DFT results

With PBEsol, we obtain for the Pd-Pt-Ni compound Pd2Pt3Ni2 (Fmm2, No. 42) an a of 3.846 angstrom, a cell length b of 3.850 angstrom, a unit-cell parameter c of 25.75 angstrom, a density of 15.95 g/cm^3, an average nearest-neighbor distance ⟨d_NN⟩ of 2.590 angstrom and a mean nearest-neighbour (NN) distance of platinum for a coordination number of 12 of 2.735 angstrom.
Calculations on Cs2Al2P2S (C2/m) with r2SCAN yield a directionally averaged hole effective mass (harmonic mean) of 0.673 m_e.
With PBEsol, we obtain for the (001) surface of Ag4Cu5 (P-1) (5.8 Å film) (remark: doubtful) a near-Fermi-level density of states (DOS, window half-width ≈ 0.2 eV) of 0.298 states/eV per atom.
With PBE0, we obtain for Se_I (site 2 of 3) in Ta3TeI7 (P63mc, No. 186) (substituted fraction x = 1/28) a calculated largest spacing between adjacent energy levels near the Fermi level of 1.473 eV, a calculated E_LUMO − E_HOMO of 1.473 eV, a net spin magnetic moment per cell of 1 μ_B and a max. atomic spin moment m_s of 0.288 μ_B.